According to PBE, TaVS5 [I4mm] has a near-Fermi-level density of states (DOS, window half-width ≈ 0.2 eV) of 0.591 states/eV per atom.
According to r2SCAN+rVV10, rock-salt tin antimonide [Fm-3m] has a near-Fermi-level density of states (DOS, window half-width ≈ 0.2 eV) of 0.387 states/eV per atom and an average Fermi velocity of 14.32 10⁵ m/s.
According to PBE, Pt$_2$Pd$_4$GeSi$_2$ [Amm2] (+0.8% uniaxial deformation along [001]) has a near-Fermi-level density of states (DOS, window half-width ≈ 0.2 eV) of 0.211 states/eV per atom, an energy relative to the unstrained structure of 0.204 meV atom⁻¹ and a σ$_{uniaxial}$ (tensile > 0) of 0.636 GPa.
At the vdW-DF-cx level, B20 nickel monosilicide [P2$_1$3] shows a near-Fermi-level density of states (DOS, window half-width ≈ 0.2 eV) of 0.331 states/eV per atom.
According to RPBE, Zr$_3$Mo$_3$GaSn [R3] (pressurized to 3 GPa) has a near-Fermi-level density of states (DOS, window half-width ≈ 0.2 eV) of 1.095 states/eV per atom.
According to PBE, Ta3NbC4 [C2/m] (+1% uniaxial strain along [001], other dimensions held) has a near-Fermi-level density of states (DOS, window half-width ≈ 0.2 eV) of 0.342 states/eV per atom, an energy relative to the unstrained structure of 1.951 meV atom⁻¹ and a σ$_{uniaxial}$ (tensile > 0) of 5.637 GPa.
According to PW91, Li$_2$Cu [R3m] (remark: doubtful) has a near-Fermi-level density of states (DOS, window half-width ≈ 0.2 eV) of 0.367 states/eV per atom.
According to PBEsol, LiOsSi2O6 [Fm-3m] has a near-Fermi-level density of states (DOS, window half-width ≈ 0.2 eV) of 0.278 states/eV per atom.
According to LDA (VWN), a sheet of AlSb (aluminum antimonide) (-1.5% in-plane uniaxial strain perpendicular to the shortest lattice vector) has a near-Fermi-level density of states (DOS, window half-width ≈ 0.2 eV) of 0.481 states/eV per atom.
At the SCAN level, VWSi$_2$ [Pmmm] shows a near-Fermi-level density of states (DOS, window half-width ≈ 0.2 eV) of 0.627 states/eV per atom and an average Fermi velocity of 5.340 10⁵ m/s.
At the PBE level, ZrCd$_3$ [Pm-3m] shows a near-Fermi-level density of states (DOS, window half-width ≈ 0.2 eV) of 0.824 states/eV per atom, an average Fermi velocity of 3.896 10⁵ m/s, a polycrystalline shear modulus in the Voigt-Reuss-Hill approximation of 31.66 GPa, a modulus of elasticity (Hill average) of 83.54 GPa, a c$_{11}$ of 97.64 GPa and a c$_{12}$ of 66.80 GPa.
According to r2SCAN, MnP-type iron monophosphide (remark: doubtful) has a near-Fermi-level density of states (DOS, window half-width ≈ 0.2 eV) of 0.100 states/eV per atom.
At the PBEsol level, FeCo$_7$ [Cmm2] shows a near-Fermi-level density of states (DOS, window half-width ≈ 0.2 eV) of 0.875 states/eV per atom, a degree of spin polarisation around E$_F$ of -62.27 % and a largest single-site spin moment (m$_{max}$) of 2.524 Bohr magnetons.
At the WC+SOC level, ordered Ta$_{0.5}$Nb$_{0.5}$C [P4/mmm] (ε = +1.5% along [110], all other strain components zero) shows a near-Fermi-level density of states (DOS, window half-width ≈ 0.2 eV) of 0.347 states/eV per atom and an average Fermi velocity of 8.300 10⁵ m/s.
At the r2SCAN+SOC level, MoReS$_3$Se [P3m1] (+1% (0001) biaxial strain) shows a near-Fermi-level density of states (DOS, window half-width ≈ 0.2 eV) of 0.443 states/eV per atom.
At the LDA level, Sb$_2$RuCoO$_6$ [P4mm] (pressurized to 1 GPa) (remark: doubtful: it relaxed to a cell whose proportions differ from the given one's by over 8%) shows a near-Fermi-level density of states (DOS, window half-width ≈ 0.2 eV) of 0.548 states/eV per atom and a largest single-site spin moment (m$_{max}$) of 0.001 Bohr magnetons.
At the AM05 level, LiZn [R-3m] (pressurized to 3 GPa) shows a near-Fermi-level density of states (DOS, window half-width ≈ 0.2 eV) of 0.311 states/eV per atom and an average Fermi velocity of 9.880 10⁵ m/s.
At the MS2 level, B1 zirconium nitride shows a near-Fermi-level density of states (DOS, window half-width ≈ 0.2 eV) of 0.327 states/eV per atom and an average Fermi velocity of 10.32 10⁵ m/s.
According to BLYP, Ag$_3$Sn [Pm-3m] has a near-Fermi-level density of states (DOS, window half-width ≈ 0.2 eV) of 0.346 states/eV per atom and an average Fermi velocity of 10.58 10⁵ m/s.
According to PBE, In$_3$AuSn [Cm] (fixed In$_3$CuSn cell) has a near-Fermi-level density of states (DOS, window half-width ≈ 0.2 eV) of 0.386 states/eV per atom.
At the rSCAN level, WRu$_2$ [Fd-3m] (fixed NbRu$_2$ cell) shows a near-Fermi-level density of states (DOS, window half-width ≈ 0.2 eV) of 1.357 states/eV per atom.
At the SCAN level, TaRuN$_2$ [P-6m2] shows a near-Fermi-level density of states (DOS, window half-width ≈ 0.2 eV) of 0.897 states/eV per atom and an average Fermi velocity of 2.649 10⁵ m/s.
According to PBEsol, Co3PtSi4 [R3] (+1.2% shear strain between [0001] and [1-100]) has a near-Fermi-level density of states (DOS, window half-width ≈ 0.2 eV) of 0.432 states/eV per atom, an energy relative to the unstrained structure of 0.432 meV atom⁻¹ and a shear stress σ$_s$ of 0.990 GPa.
At the LDA level, TaVSe5 [I4mm] (at 2 GPa) shows a near-Fermi-level density of states (DOS, window half-width ≈ 0.2 eV) of 0.642 states/eV per atom.